Calculations on a (041)-oriented ErGa2Pd surface (space group Cmcm) with r²SCAN yield a surface energy of 1.40 J/m^2.
With r²SCAN, we obtain for a (100)-oriented AlO3Sc surface (space group Pnma) a surface energy of 0.66 J/m^2.
Calculations on a (001)-oriented HfN5Sc4 surface (space group I4/m) with r²SCAN yield a surface energy of 1.47 J/m^2.
With r²SCAN, we obtain for a (010)-oriented AlGaO5Si surface (space group Pnma) a surface energy of 0.77 J/m^2.